First-principles data

[DFT-r2SCAN] europium platinum hydride EuPt2H6 (space group P4/mmm): volume = 10.6 Å³ per atom